orthorhombic HfO2 (space group Pca2_1, #29), magnesium–aluminum defect pair (Mg_Hf–Al_Hf) by hybrid DFT (HSE06) (remark: the host may rearrange around Al_Hf–Mg_Hf(0)) → total magnetisation (charge state 0) 1 Bohr magnetons
sapphire (Al2O3), copper–magnesium defect pair (Cu_i–Mg_Al) by hybrid DFT (HSE06) (remark: Mg_Al–Cu_i(+2) can rearrange into a lower defect; Mg_Al–Cu_i can rearrange into a lower defect) → total magnetisation (charge state +2) 2 Bohr magnetons
4H-SiC, carbon monovacancy by hybrid DFT (HSE06) → total magnetisation (charge state +2) 0 Bohr magnetons, total magnetisation (charge state +1) 1 Bohr magnetons, total magnetisation (charge state 0) 0 Bohr magnetons, total magnetisation (charge state -1) 1 Bohr magnetons, total magnetisation (charge state -2) 0 Bohr magnetons